We ran PBEsol ΔSCF on r²SCAN+rVV10 geometries on a surface Hf atom (bonded to 4 F and O, and to N of the adsorbate; 0.1 Å above the adsorbate-free surface's top heavy atom) beside intact adsorbed Hf(NEtMe)4 on F-terminated m-HfO2(-111) (18.3 F nm⁻²) (at a coverage of 0.76/nm²) (remark: its lab check passed, but had no case like this; the surface is metastable, as it has a lower form; its calibration, in a metal, may not carry over; a bond of the surface opens; less sure, as electrons probably drifted into a level that the hole pulls down; less sure for a transition metal in a compound) and found that its Hf 4f7/2 core ionization energy (relative to the vacuum level of the surface with no adsorbate, calibrated using one experimental peak) is 23.70 eV.